reactant complex of the gas-phase reaction Si(CH3)3(N(CH3)2) + HOSiH2OSiH2OH → Si(CH3)3(OSiH2OSiH2OH) + HN(CH3)2, singlet; second reactant: a molecular model of a pair of neighbouring silanols; surface modeled: silica by PBE0-D3(BJ)//ωB97X-D3(BJ) (remark: not checked against measurements) -> enthalpy at 298 K relative to the separated reactants -52.8 kJ/mol
gas-phase reaction Al(CH3CH(CH2)CH3)2(N(CH3)2) → Al(CH3CH(CH2)CH2)(CH3CH(CH2)CH3) + HN(CH3)2 by PBE0-D3(BJ) (remark: not checked against measurements) -> reaction enthalpy at 298 K 186.6 kJ/mol, reaction entropy at 298 K and 1 bar 167 J/(mol K)